compound  system  method  remark  result
an extra Sc atom in hydrogenated amorphous silicon carbonitride (SiCN:H) with 39% H  charge +3, Fermi level at mid-gap, mean over cells' lowest sites  r2SCAN+rVV10 on r2SCAN geometries  not checked against measurements; the glass is a bond-switching model; the glass settled further in some cells  solution energy referenced to bulk Sc 2.85 eV; E_sol (ref. free Sc atom) -1.35 eV
F-terminated β-Ga2O3(010) (11.6 F/nm²)  ligand transfer F* + Al(CH3)3 → CH3* + AlF(CH3)2, which hands CH3 to a top Ga atom (originally bonded to 3 F and 2 O; already with 1 CH3 in place of as many F), 1.37 nm^2 surface supercell  HSE06-D3(BJ)//r2SCAN+rVV10  not checked against measurements; the surface is metastable, as it has a lower form  overall reaction energy, separated reactants to separated products 0.41 eV; reaction energy from the separated reactants to the separated products, in the surface's lowest form found 0.19 eV
cubic aluminum arsenide  substitutional Mn impurity at the Al site  HSE06 hybrid DFT  this method missed its lab check on levels  free-to-bound emission linewidth at 300 K (electron capture in charge state 0) 0.24 eV
normal Ge-Ge bond near the interface between nitrided GeO2 and Ge(001)  1.1 Å into the Ge from interface 2, total charge 0, reaction: Ge-Ge + H2 → Ge-H + H-Ge  r2SCAN + transition-state theory with a kT/h prefactor  one path at one site in one model; not checked against measurements  log10(k_f/s⁻¹) with zero-point energy correction at 125 °C -18.9; log10(k_f/s⁻¹) with zero-point energy correction at 400 °C -5.7; log10(k_rev/s⁻¹) with zero-point energy correction at 125 °C -8.1; log10(k_rev/s⁻¹) with zero-point energy correction at 400 °C 0.7
organosilicate glass (SiCOH) with CH3/Si = 1/3 (Si30C10O55H30 model)  one NH3 molecule, at the migration bottleneck of one glass model, centred 1.25 Å from the nearest atom before gas insertion, tightest contact 2.10 Å from guest H to host O  r2SCAN+rVV10  not checked against measurements; the glass is a bond-switching model; a lower path may be missing  energy barrier for permeation from the gas phase to the highest saddle point on the most favourable path through the glass 0.33 eV; migration energy E_m (deepest site to the peak of the lowest-barrier path across the glass) 0.77 eV; change in the permeation barrier due to zero-point motion 0.08 eV
a-InGaO (In:Ga = 3:1)  O atom (bonded to 3 In and 1 Ga; 2.67 Å from the defect) at an O vacancy holding one H (charge -1; as H on metal; the missing O was bonded to 3 In and 1 Ga; nearest metals Ga at 1.3 Å, In at 1.7 Å, In at 2.6 Å, In at 2.6 Å and In at 3.7 Å)  r2SCAN meta-GGA  not checked against measurements; a learned potential made the glass; metals trap two of the electrons, and in HSE06 such forms are almost never as stable as charge +1; without the cell's charged background, about 0.2 eV higher per unit of positive charge; with the core hole its sign may differ  initial-state ΔBE(O 1s) vs. the O mean in the defect-free film 0.27 eV; initial-state O 1s core-level shift (CLS) from the same atom's binding energy in the pristine structure 0.07 eV
the transition state of the gas-phase ligand exchange Ir(acac)(CO)2 + SiH2Cl2 → IrCl(CO)2 + SiH2ClOC(CH3)(CHC(CH3)(O))  singlet path, step 2 of 2; acac: acetylacetonate  ωB97X-D3(BJ)  -  imaginary frequency ν‡ (absolute value) 137 cm-1; Hirshfeld fragment charge (first reactant) 0.14 e
nitrided SiO2 on 4H-SiC(11-20)  Si atom (bonded to 1 O at 1.64 Å, 2 N at 1.76 Å and 1 C at 1.87 Å; 0.8 Å into the 4H-SiC from the interface) in a stack  HSE06 hybrid DFT  one small model of the interface  IAO partial charge on Si in the ground state 1.47 e